Computed values

Calculations on tetragonal MgB2O(OH)6 (P4_2/n, no. 86) with DFT-r2SCAN yield an energy separation ΔE to the next valence band of 0.00 eV.
With DFT-HSE06, we obtain for monoclinic K2VH2F8 (P2_1/c, no. 14) a theoretical band gap Eg of 3.45 eV.
With DFT-r2SCAN, we obtain for hexagonal Nb2V3Al (P6_3/mmc, no. 194) (remark: metallic, and in good metals electrons carry most of the heat) a bulk-to-shear modulus ratio of 3.40, a compressional wave velocity of 6.12 km/s, a transverse elastic wave velocity vt of 2.81 km/s, a vm of 3.17 km/s, a Debye temperature θD of 381 K and an amorphous limit of the lattice thermal conductivity of 1.1 W/m·K.
Calculations on orthorhombic CsErCdSe3 (Cmcm, no. 63) with r2SCAN+rVV10 yield a m*_DOS (electrons) of 0.81 m₀, a NC (300 K) of 1.8e+19 per cm³, a CB1–CB2 separation of 0.13 eV, a mh* of 0.75 m₀, a hole DOS effective mass of 1.1 m₀ and a hole effective density of states (Nv) at room temperature of 3e+19 per cm³.
Calculations on CaTaWO6 (P42nm) with r2SCAN+U yield an average Bader charge of Ca of 1.62 e, an average Bader charge of Ta of 3.02 e, an average Bader charge of W of 2.91 e and an average Bader charge of O of -1.26 e.
Calculations on cubic NaRa4Bi3O12 (Im-3m, no. 229) with DFT-r2SCAN yield a mean atomic volume of 16.3 A^3/atom.
Calculations on rhombohedral KAuBr2 (R-3m, no. 166) with r2SCAN+rVV10 yield a K 3p PDOS per atom integrated over occupied states of 6.0, a mean energy of the filled potassium 3p states measured from the valence band edge of -12.26 eV, an Au 5d PDOS per atom integrated over occupied states of 9.7, a mean energy of the filled gold 5d states measured from the valence band edge of -1.38 eV, a Br 4p PDOS per atom integrated over occupied states of 5.6 and a mean energy of the filled bromine 4p states measured from the valence band edge of -1.80 eV.
With r2SCAN+U shifted to the HSE06 gap, we obtain for monoclinic BaCoWO6 (C2, no. 5) a direct absorption edge (α = 1 μm⁻¹) of 3.19 eV, a theoretical excess of the optical onset over the energy gap of 0.09 eV, a direct absorption edge (α = 10 μm⁻¹) of 3.26 eV, an absorption coefficient at 589 nm from direct transitions of 0.00 per μm and an ideal solar cell efficiency for a 0.5 μm thick absorber with direct absorption only of 2.7 %.
With DFT-r2SCAN, we obtain for Ac2ONF (P3m1) a dNN(Ac–N) of 2.42 Å, a dNN(Ac–O) of 2.48 Å and a dNN(Ac–F) of 2.83 Å.
With DFT-r2SCAN, we obtain for triclinic BaSrGdNbO6 (P-1, no. 2) an average atomic basin volume of barium from Bader analysis of 22.4 Å^3, an average atomic basin volume of strontium from Bader analysis of 17.4 Å^3, an average atomic basin volume of gadolinium from Bader analysis of 14.0 Å^3, an average atomic basin volume of niobium from Bader analysis of 8.9 Å^3 and an average atomic basin volume of oxygen from Bader analysis of 14.4 Å^3.
With DFT-r2SCAN, we obtain for rhombohedral Mg2Zr2Zn15 (R-3m, no. 166) a shortest Zn–Zn bond length of 2.48 Å, a dNN(Mg–Zn) of 2.66 Å and a dNN(Zr–Zn) of 3.02 Å.
Calculations on trigonal HgTiVI6 (P312, no. 149) with r2SCAN+U+rVV10 yield an effective mass of electrons in the (001) plane of 3.5 m₀ and an electron effective mass me* along the c direction of 2.6 m₀.